First-principles data

Calculations on a Zn atom (with a share of the trapped electrons; neighbours O at 2.05, 2.05 and 2.09 Å; nearest metal Ga at 2.54 Å; 2.11 Å from the defect) at an O vacancy holding one H (charge -1; as H on metal; the missing O was bonded to 2 Ga and 2 Zn; nearest metals Ga at 1.8 Å, Zn at 2.1 Å, Zn at 2.1 Å, Ga at 2.4 Å and Ga at 3.3 Å) in amorphous Ga-Zn oxide (Ga:Zn = 2:1) with HSE06 on r2SCAN geometries (remark: such values missed their lab check; a learned potential made the glass; metals trap two of the electrons; includes a lasting rearrangement of the glass) yield a zinc-67 quadrupolar coupling C_Q of -13.5 MHz and an EFG tensor asymmetry of 0.46.

With HSE06 (partly with r2SCAN force constants) + T-matrix and Boltzmann transport, we obtain for Sn on Te's site in ZnTe (F-43m) (charge -2, no free-carrier scattering, 1e20 defects/cm³) (remark: the same calculation in r2SCAN missed its lab check on dopants that give free carriers; the defect's scattering is probably a little low; the change in the bonds probably reaches beyond the atoms calculated) an average phonon-defect scattering rate at 0.5 THz due to force-constant changes only of 0.078 ns⁻¹, an average phonon-defect scattering rate at 1 THz due to force-constant changes only of 3.4 ns⁻¹, an average phonon-defect scattering rate at 1.5 THz due to force-constant changes only of 83 ns⁻¹ and an average phonon-defect scattering rate at 2 THz due to force-constant changes only of 56 ns⁻¹.

With r2SCAN+rVV10, we obtain for the reaction Ca-O + H2 → Ca-H + H-O of one molecule with one Ca-O bond in amorphous CaMgSi2O6 (at one 2.47 Å bond picked as typical, with the attacked Ca bonded to 5 O, and the leaving O to 1 Si, 2 Mg and 1 Ca at angles of 92°, 97° and 117° to the bond) (remark: not checked against measurements; a learned potential made the glass; the search is unsure in glasses with a metal; includes a lasting rearrangement of the glass) a ΔE(free molecule + empty glass → pre-reaction complex) of 0.00 eV.

With DFT (r2SCAN), we obtain for the (111) face of titania (TiO2) (P42/mnm) (rutile-structure slab of 15.3 Å, stepped cleavage in a 5.46 × 10.69 Å, 102° cell, O atom at a depth of 0.25 Å from the outermost atom) (remark: may depend on the slab's thickness; the clean faces are a reconstruction, which may need heat to form) a QTAIM atomic charge of -1.08 e and a d_min(O-Ti) of 1.761 Å.

With ωB97X-D3(BJ), we obtain for gas-phase abstraction from Hf(CH3O)4 by CH3 to form Hf(CH3O)3(HCHO) and CH4 an activation entropy at 298 K and 1 bar relative to the separated reactants on the doublet surface of -131.0 J/(mol K) and a ΔZPVE from the separated reactants to the doublet TS of -1.5 kJ mol⁻¹.

With r2SCAN on r2SCAN+rVV10 geometries, we obtain for the reaction Ga-O + H2 → Ga-H + H-O of one molecule with one Ga-O bond in vitreous Ga2O3 (scission of a representative 1.84 Å bond, with 5 O around the attacked gallium and 3 Ga around the leaving oxygen, whose other bonds lie 99° and 129° from it) (remark: barely checked against measurements; a learned potential made the glass; other bonds change too; probably about 0.2 eV too low, to judge by coupled cluster on molecules; the search is unsure in glasses with a metal; reducing the cations instead may be far more favourable; the attacked bond doesn't fully break) a ΔE‡ (relative to the separated gas molecule and glass) of 2.24 eV and a transition-state energy above the molecule's lowest state beside the bond of 2.08 eV.

Calculations on the O(As)–O(As) center in zinc-blende gallium(III) arsenide (F-43m) (charge +2, C2v symmetry, local vibrational mode: the 5th highest of 6, shared by the defect's O and O) with DFT (r2SCAN) yield a fractional contribution to the mode's kinetic energy from the defect's other oxygen atom of 0.38, a fraction of the mode's kinetic energy on one of the two O atoms of the defect of 0.37, a mode KE fraction on one Ga at 2.02 Å from defect O (higher of 2 values) of 0.03, a kinetic energy fraction of the mode localized on the smaller contributor of the 2 Ga neighbors at 2.02 Å from the defect O of 0.03, a mode KE fraction on one Ga at 2.03 Å from defect O (higher of 2 values) of 0.03 and a kinetic energy fraction of the mode localized on the smaller contributor of the 2 Ga neighbors at 2.03 Å from the defect O of 0.03.

With CCSD(T)//ωB97X-D3(BJ), we obtain for the homogeneous gas reaction in which TaH3(CH3O)2 and BH3 swap ligands to yield TaH4(CH3O) and BH2OCH3 (remark: not checked against measurements) a reaction enthalpy ΔH_r (298 K) of 64.0 kJ mol⁻¹.

With r2SCAN+rVV10, we obtain for the etch step (*O)2SiF2 + CF3(g) → (*O)SiF2(CF3) + *O• (CF3• breaking the Si-O back bond, from the Si side; once the site has reacted with 1 HF) on α-cristobalite SiO2(101) with 4.9 F per nm² (1.63 nm² cell) (remark: charges from the smooth valence density) a net charge of the gas-derived atoms at the transition state from Bader analysis of -0.71 e and a total Bader charge Q of the gas-derived atoms in the adsorbed-product structure of -0.72 e.

With rev-vdW-DF2//r2SCAN+rVV10, we obtain for the etch step *ReCl2 + *Cl → ReCl3(g) (the Re is an adatom, and takes Cl from the terrace) on Re(0001) with 3.8 Cl per nm² on its terrace (1.05 nm² cell) (remark: not checked against measurements; a lower path may exist; the open-shell product is less sure; the products lie above the transition state; the saddle covers only part of the step; the saddle may be that of another motion) a highest overall barrier between any state and a later state, with the desorption step counted of 6.26 eV.

With binary-encounter-Bethe (BEB) theory on G0W0 levels//ωB97X-D3(BJ), we obtain for gaseous Mo(PhEt)(CO)3 (name: tricarbonyl(ethylbenzene)molybdenum) (remark: not checked against measurements) a maximum total EI cross section of 35.4 Å² and an electron energy at the peak of the ionisation cross section of 76 eV.

With r2SCAN on r2SCAN+rVV10 geometries, we obtain for a C atom (in C5H5MgO3; bonded to H and 2 C; C-C 1.36 to 1.50 Å) of the adsorbed product of the step O-Mg(C5H5)* + O3 → O-Mg(C5H5O3)* (earlier: MgCp2 binds at O-H and loses Cp as CpH) on hydroxyl-covered MgO(111) bearing 13.1 bridge-bonded OH per nm² (surface coverage 1.09 nm⁻²) (remark: the product may have lower forms) a C Bader charge (ground state) of -0.12 e, a net Bader charge of the core-ionized carbon atom, core-hole charge included of -1.23 e and a change in adsorbate Bader electron population from the ground state to the core-hole state (overestimates electron transfer) of 0.10.

With rev-vdW-DF2, we obtain for solid W(C9H14N2)(CO)5 (C9H14N2 has SMILES C=CCN1[C-]=[N+](CC=C)CC1) (4 formula units per primitive cell of the P21/c molecular crystal) a ρ_calc of 2.017 g/cm3, a unit cell dimension along the unique axis of 10.638 Å and a wavenumber of the softest optical mode at Γ of 25 cm⁻¹.

With PBE0-D3(BJ) on r2SCAN+rVV10 geometries, we obtain for the reaction Ge-S + HBr → Ge-Br + H-S of one molecule with one Ge-S bond in vitreous GeS2 (one scissile bond of 2.35 Å selected for a low-lying transition state, with 2 S around the target Ge and 2 Ge around the leaving S, whose other bond is at 83° to it) (remark: not checked against measurements; a learned potential made the glass) a ΔE(free molecule + empty glass → pre-reaction complex) of -0.25 eV.

Calculations on the P(Si)–Ti(Si) center in 4H-carborundum (P63mc) (lowest-energy configuration for each charge state) with hybrid DFT (HSE06) (remark: not checked against measurements) yield a relaxation volume in charge state +1 with the Fermi level at the valence band maximum of 2.4 Å³, a relaxation volume for q = +1, E_F at the CBM of 2.8 Å³, a formation energy shift per percent of tensile biaxial (001) strain, q = +1, at E_F = E_V of -144 meV/%, a dE_f/dε for uniaxial stress ∥ [100] (ε > 0 in tension, q = +1, E_F = E_VBM, min. over orientations) of -77 meV/% and an upper limit over orientations of the formation energy vs. tensile strain slope, uniaxial stress along [100], charge +1, Fermi energy at the valence band edge of -44 meV/%.

Calculations on the gas-phase reaction Hf(CH3O)(MeCp)2(CH3) + cyclo[OSiH2OSiH2] → Hf(OSiH2OSiH2(cyclo[C(CH3)CHCHCHCH]))(CH3O)(MeCp)(CH3) (second reactant: a molecular model of a siloxane ring of two Si; surface modeled: silica) with PW6B95-D3(BJ)//ωB97X-D3(BJ) (remark: not checked against measurements) yield an activation enthalpy at 298 K relative to the separated reactants on the singlet surface of 66.6 kJ mol⁻¹.

With DD-r2SCAN, we obtain for La on Hf's site next to interstitial H in HfO2 (Pca21) (in its lowest form at each charge) (remark: not checked against measurements) a min eig(P_ij), elastic dipole tensor, q = -2, E_F − E_VBM = 0 (positive for expansion) of 17.0 eV, a middle eigenvalue of the elastic dipole tensor, charge state -2, E_F at the valence band maximum (positive for lattice expansion) of 20.5 eV and a most positive principal value of the elastic dipole tensor for charge state -2, Fermi level pinned at the VBM (positive for an expansive defect) of 35.2 eV.

Calculations on Cr/Ag(111) (single adatom, B step, triangular microfacet) with r2SCAN+rVV10 yield a distance to the nearest Ag atom at the step's foot of 2.73 Å, an adatom Bader charge at the step's foot of 0.55 e and a size of the Hirshfeld local spin moment at the step foot of 4.58 Bohr magnetons.

With HSE06-D3(BJ)//r2SCAN+rVV10 with a ωB97M-V cluster correction, we obtain for the etch step (*N)2Si(OH)2 + H2O(g) → (*N)Si(OH)3 + *NH (H2O breaking the Si-N back bond; once the site has reacted with 1 H2O; the site also has a dative bond to *NH2) on β-Si3N4(0001) with OH and NH coverages of 6.0 and 6.0 nm⁻² (cell area 1.50 nm²) (remark: not checked against measurements; includes the relief of any strain from the step before; other bonds change too; the surface is metastable, as it has a lower form) an energy change on forming the product from the separated reactants of -1.59 eV.

Calculations on H interstitial at the Cd-core 30° Shockley partial dislocation in cadmium(II) telluride (CdTe) (F-43m) (Burgers vector 1/6⟨112⟩, line along ⟨110⟩, glide plane (111), core structure: glide set, unreconstructed, one defect per 18.5 Å of line) with HSE06 on r2SCAN geometries (remark: the same calculation in r2SCAN missed its lab check in Si; includes the potential of a charged line, which depends on the cell) yield an E_b to the dislocation (E_b > 0 attractive), E_F at midgap, q_core = -1, q_bulk = +1 of 0.56 eV, a dislocation binding energy of the defect with charge +1, positive if attractive of -0.06 eV and a dislocation binding energy of the defect with charge -1, positive if attractive of 1.72 eV.

With DFT (r2SCAN), we obtain for one excess Ti atom in amorphous Si-rich silicon nitride (SiN) hydrogenated to 13 at.% H (average of the lowest-energy sites of the cells) (remark: not checked against measurements; the glass is a bond-switching model; the guest binds to a flaw of the glass in some cells; inside a band) a (2+/3+) charge transition level above the VBM of -0.74 eV.

Calculations on a 5-atom iron nucleus on the clean AlN(10-10) surface (unreacted adsorbed state) with r2SCAN+rVV10 (remark: this method missed its lab check) yield an E(heaped or upright) − E(flat-lying) of 0.77 eV.

Calculations on an O atom (bonded to 2 Ga and 1 Zn; 3.07 Å from the defect) at an O vacancy (charge +2; the missing O was bonded to 1 In, 2 Ga and 1 Zn; nearest metals In at 2.4 Å, Ga at 2.5 Å, Zn at 2.7 Å, Ga at 2.8 Å and Zn at 3.2 Å) in amorphous In-Ga-Zn oxide (In:Ga:Zn = 1:4:1) with DFT (r2SCAN) (remark: not checked against measurements; a learned potential made the glass; includes a lasting rearrangement of the glass; without the cell's charged background, about 0.2 eV higher per unit of positive charge; with the core hole its sign may differ) yield an initial-state O 1s core-level binding energy shift relative to the O average in the defect-free film of 0.08 eV and a defect-induced initial-state shift in the O 1s binding energy of the same atom of -0.01 eV.

With DFT-PBEsol, we obtain for diffusion of the Ta(Au)-V(Au) complex in face-centered cubic gold (path: the lowest for long-range travel) (remark: this method missed its lab check) a ΔP_min, lowest principal value of the transition-state elastic dipole tensor less the orientational average of the ground-state one (P > 0 for expansion) of -0.5 eV, an intermediate principal component of the activation elastic dipole, saddle point minus orientation-averaged ground state (positive if it expands the crystal) of 2.1 eV and a ΔP_max, largest principal elastic dipole of the transition state after subtracting the orientation-averaged ground-state dipole (positive for dilatation of the crystal) of 8.5 eV.